First-principles data

LAK on r²SCAN geometries run on amorphous indium gallium oxide with an atomic In:Ga ratio of 3:1, O atom (bonded to 3 In and 1 Ga; 3.27 Å from the defect) at interstitial H (charge +1; as a hydroxyl; nearest metals In at 2.6 Å, In at 2.6 Å, Ga at 2.8 Å, In at 2.8 Å and In at 3.2 Å) (remark: such values missed their lab check; a learned potential made the glass; includes a lasting rearrangement of the glass) finished: ¹⁷O C_Q = -1.92 MHz
r2SCAN run on the bcc W(110) / 4 atomic planes of bcc Ta(110) / bcc W(110) junction, listed from the bottom up, strained by up to 2.7%, close-packed rows parallel (remark: this method missed its lab check; an idealized interface) finished: work of adhesion W_ad at the Ta/upper W interface = 6.47 J/m^2
optB86b-vdW run on bilayer of H-MoSTe (S-Mo-Te from the bottom) on WSe2 sliding from AbA BaB to AbA CbC stacking, stacking listed bottom to top, anions in uppercase, layers strained to a common in-plane lattice constant (remark: not checked against measurements; sensitive to the choice of valence shells) finished: interlayer E_b (AbA BaB) = 25.16 meV/Å^2, energy barrier for sliding out of AbA BaB stacking = 19.77 meV per unit cell, sliding energy barrier per unit area from AbA BaB stacking = 2.075 meV/Å^2, energy barrier for sliding out of the AbA CbC configuration = 10.03 meV per unit cell, maximum lateral restoring force per unit area for interlayer sliding out of AbA BaB stacking = 478 MPa
HSE06 on r²SCAN geometries run on initially bare monoclinic HfO2(-111), then modified (added HCl: 3.1 per nm²), recoil ejection of Cl from the surface, PKA: outermost Cl with 1 Cl–Hf bond to the surface, direction: outward normal, cell: 1.31 nm², temperature: 0 K (remark: not checked against measurements) finished: unrelaxed removal energy of neutral Cl (all atoms fixed) = 5.58 eV
DD-RSH-CAM run on A-lanthanum sesquioxide, Pt_i (remark: a lower state may be missing; spin-orbit coupling matters here, and is left out; less sure for a partly filled d or f shell; r2SCAN misplaces the host's 4f levels; the host's gap may be too wide; this method missed its lab check) finished: transition level (4+/2+) above E_v = 2.10 eV, transition level (4+/2+) below E_c = 4.18 eV, transition level (2+/0) above E_v = 3.10 eV, transition level (2+/0) below E_c = 3.18 eV
RPBE//r²SCAN+rVV10 run on bilayer-stepped 4H-SiC(0001), otherwise H-saturated, reaction CH3* + H* → CH2* + H2(g) (elimination from an adsorbed fragment; the group's H leaves with the other site's H, and its C atom bonds to that site) at an atom of a step's edge and a top atom bonded to it (C-CH3 and Si-H), 2.62 nm² supercell (remark: not checked against measurements) finished: reaction energy with products at infinite separation = 2.00 eV, reaction energy, final state = products on the surface before desorption = 2.04 eV, energy required to desorb the gaseous product = -0.04 eV
r²SCAN+rVV10 run on SiO2 on Si(001) (model 3), Si dangling bond (backed by three Si, a centre of the Pb family) near the interface, 0.9 Å into the Si from interface 1, total charge 0, reaction: Si• + H2 → Si-H + H (remark: one path at one site in one model; the released atom ends up bonded, not free; the same calculation in HSE06 missed its lab check) finished: E_TS − E_IS = 1.14 eV, reverse activation energy = 0.65 eV, reaction energy ΔE_r (E_FS − E_IS) = 0.48 eV
ωB97M-V//ωB97X-D3(BJ) run on MoS⁺ → S⁺ + Mo (gas phase) (remark: not checked against measurements) finished: dissociation energy at 0 K = 6.68 eV
ωB97M-V/C-PCM//B3LYP-D4 run on the aqueous cleavage of the Si-C bond of Si(OH)3-CH2NH2 (a cluster model of a low-k film, as made or after a plasma) by F⁻, 3 further explicit waters, etchant at 1 mol/L, associative path (remark: this method missed its lab check) finished: relative Gibbs energy of the pre-reactive complex (25 °C, separated reactants as zero) = 15.8 kJ/mol, relative Gibbs energy of TS1 (Si-F formation, 25 °C, separated reactants taken as zero) = 70.4 kJ/mol, Gibbs energy of the addition intermediate at 25 °C measured from the isolated reactants = 54.3 kJ/mol, Gibbs free energy of TS2 (Si–C bond cleavage with H transfer) relative to the separated reactants at 25 °C = 106.3 kJ/mol, ΔG of the product complex vs. separated reactants (25 °C) = -81.1 kJ/mol
RPBE run on P substituting for Al at the Σ11 (113)[1-10] symmetric tilt grain boundary in L12 Al3Sc, 0.9 solutes per nm² of boundary (remark: not checked against measurements) finished: most-stable-site segregation energy, bulk Al3Sc same-site reference, negative when bound = -0.61 eV
LAK run on L12 Al3Li (remark: not checked against measurements) finished: resistivity–mean free path product, constant-λ approximation = 8.34 ×10⁻¹⁶ Ω m²
PBE0-D3(BJ)//ωB97X-D3(BJ) run on the gas-phase dissociative ionization e⁻ + GaMe(CF3) → Ga(CF3)⁺ + CH3 + 2 e⁻ (remark: not checked against measurements) finished: thermodynamic threshold energy at 0 K = 9.72 eV
r²SCAN molecular dynamics run on cubic ordered Si0.5Ge0.5 [F-43m], Si primary knock-on atom (PKA), PKA coordinated by 4 Ge, 144-atom supercell, 0 K, recoil direction [-1 -0.72 0.65], 11° from the direction to a bonded neighbor, impact parameter 0.5 Å with the Ge atom 2.4 Å ahead (remark: not checked against measurements) finished: threshold displacement energy for any permanent damage = 19.7 eV, threshold displacement energy for Frenkel pair formation (not necessarily involving the struck atom) = 19.7 eV
transition-state theory on optB88-vdW//r²SCAN+rVV10 (no better than guessing on published processes) run on bare Ru(0001) versus amorphous SiO2 with 4.1 OH per nm², initial uptake of tricarbonyl(trimethylenemethane)ruthenium after the inhibitor pentanenitrile (100 Pa; a full layer wherever it stays), precursor at 10 Pa (remark: r2SCAN+rVV10 missed its lab check on sticking probabilities; first steps on ideal surfaces, not a film's selectivity; one patch of a glass that a learned potential made; the limits are for a further step that takes 1 s or no time; the reference surface relaxed to a lower form; the slab has a lower form; this approach missed its lab check on selectivity; uptake on Ru(0001) is rough) finished: lower bound on log10(r_uptake on Ru(0001) / r_uptake on SiO2) at 350 °C = 4.8, upper limit of log10 of the uptake rate on Ru(0001) over that on SiO2 at 350 °C = 8.7
r²SCAN+rVV10 run on pristine α-Al2O3(0001), surface O atom (bonded to 3 Al, and to Si of the adsorbate; 0.1 Å below the adsorbate-free surface's top heavy atom) beside reacted SiH2Cl2 (split into SiH2 (on O) and 2 × Cl (on Al)), coverage = 0.73/nm2 (remark: other products may be lower) finished: smallest bond length d(O–Al) = 1.88 Å, maximum bond distance r_max(O–Al) = 2.06 Å, d(O–Si_ads) = 1.78 Å
r²SCAN+SOC run on hexagonal Ni2Ta9S6 [P-62m], relaxed using the r2SCAN functional finished: Fermi velocity averaged over the Fermi surface = 1.97 ×10⁵ m/s
ωB97X-D3(BJ) run on gaseous AlBr3(PMe3)⁻, doublet, anion of: tribromo(trimethylphosphine)aluminium finished: central atom–ligand distance d(Al–Br) = 2.489 Å, internuclear separation R(Al–P) = 2.459 Å, angle subtended at Al by two Br atoms = 119 °, θ_Br-Al-P = 84 °
PBEsol on r²SCAN+rVV10 geometries run on perovskite BaSnO3, stress-free, space group Pm-3m, pseudocubic axes a ≤ b ≤ c (remark: not checked against measurements) finished: mean Z*_aa(O) = -2.40 e, average O Born charge Z* parallel to b = -2.40 e, mean Born effective charge Z*_cc of O = -2.40 e
binary-encounter-Bethe (BEB) theory on Hartree-Fock orbitals with an ωB97M-V threshold run on gaseous SiCl2, name: silicon dichloride (remark: not checked against measurements) finished: electron energy at which the ionization cross section peaks = 66 eV
HSE06 run on β-trisilicon tetranitride [P63/m], Os_Si, spin-polarized, total moment 2 μB at charge state -4 and 1 μB at charge state -5, not the lowest-energy structure but a metastable one at charge state -4 (remark: one charge is never the lowest (negative U); an unsure charge correction; such energies were too low in their lab check) finished: vertical emission energy for radiative capture of an electron by the defect in charge state -4 = 0.91 eV, vertical optical transition energy for electron ionization at q = -5 = 2.33 eV, vertical photoluminescence energy for hole capture at charge -5 = 3.43 eV, vertical photoionization energy for hole emission from charge state -4 = 4.86 eV
r²SCAN-D4//ωB97X-D3(BJ) run on gas-phase dissociative electron attachment e⁻ + Ru(allyl)I(CO) → RuI(CO) + allyl⁻ (remark: not checked against measurements; a ground state's spin is unsure) finished: thermodynamic threshold energy at 0 K = 3.02 eV
B2GP-PLYP-D3(BJ)//ωB97X-D3(BJ) run on gaseous GaHEt2, name: diethylhydridogallium finished: vertical ionization energy = 9.07 eV
r²SCAN+rVV10 run on Li and Al co-doped wurtzite ZnO (8.33% and 8.33% of cation sites, respectively), stress-free, Zn40Li4Al4O48 SQS supercell, one configuration finished: (Z*_11 + Z*_22)/2 of O, mean, with axis 3 along c = -2.02 e, mean Born dynamical charge of O along [0001] or [001] (c axis) = -2.06 e
rev-vdW-DF2 run on (CH3)3CN/Mo(321) adsorption system (remark: this method missed its lab check) finished: ΔE_f (vs. CH4(g), NH3(g), H2(g)) = 0.82 eV